Simulation summary

Crystal  Symmetry  System  Theory  Remark  Result
Mg₆In₂Ga  P6̄2m  (101̄0) slab, slab thickness = 13.9 Å  HSE06  doubtful: it includes the strain energy of another functional's geometry  γ_surf 0.66 J m-2
α-Zn₃V₂O₈  -  Hg-for-Zn substitution (Hg_Zn) (site 2 of 2), 1 out of 6  r²SCAN+D3(BJ)-ATM  -  ΔE_sub 3.28 eV
Pt2Si3  P63/mmc  Fe substituting for Si (6-fold site), 4.17% Fe  vdW-DF-cx  -  N(E) within ~0.4 eV of E_F 0.309 states/eV per atom; spin polarisation in the vicinity of the Fermi level -4.34 %; M_tot per cell 3.076 μB; largest atomic spin magnetic moment 2.944 μB
Pd₄Au₃Sn  I4/mmm  -  PET-OMAD-S (machine-learned potential)  -  ΔE_f -0.30 eV/atom
AlB₂SbAs₂  Cm  -  r²SCAN  doubtful: it relaxed to a cell whose proportions differ from the given one's by over 8%  incompressibility 94 GPa
WO3  P-421m  Li substituting for W, 1 in 8  SCAN+rVV10  doubtful: a missing or small moment may come from starting with too little spin, or none  theoretical energy separation between the highest filled and lowest empty states 0.000 eV
Hf₃Ir₃Co₃AlIn₂  Imm2  -  r²SCAN  -  average distance between In and its 8 nearest neighbours 2.774 Å
SiGe  Pmm2  Co-for-Si substitution (Co_Si) (site 3 of 5), 1 out of 16  HSE06  doubtful: it includes the strain energy of another functional's geometry  ΔE_sub 2.23 eV
Y₄Cu₂ZnGa  R3̄m  Pb-for-Ga substitution (Pb_Ga), 1 out of 4  LDA  -  N(E) within ~0.4 eV of E_F 0.853 states/eV per atom
YNi₄Ga₂Al  R3̄m  (112̄0) slab, slab thickness = 4.0 Å  PBEsol  -  N(E) within ~0.2 eV of E_F 0.748 states/eV per atom
Pb7S5Se2  P-1  (100) surface, 8.2 Å film  HISS  doubtful: it includes the strain energy of another functional's geometry  γ_surf 0.33 J m-2
Sr₂NbO₄  I4/mmm  (100) slab, slab thickness = 6.0 Å  PBEsol  -  γ_surf 1.07 J m-2
Pd₅AuIn₄  P4/mmm  Cu-for-Au substitution (Cu_Au), 1 out of 4  MACE-MPA-0 (machine-learned potential)  -  ΔE_sub 0.16 eV
Sc₄Pd₂CuGa  R3̄m  neutral Cu-on-Ga antisite defect (Cu_Ga), 32-atom simulation cell, with respect to the elemental phases  PBEsol  -  ΔE_f 0.80 eV
Sc₄Y₄As₄BiSb₃  R3m  -  SCAN+rVV10  -  theoretical band-gap energy 0.00 eV
RhSnTe  P2₁/c  -  PBEsol  -  volume per atom 22.0 Å³/atom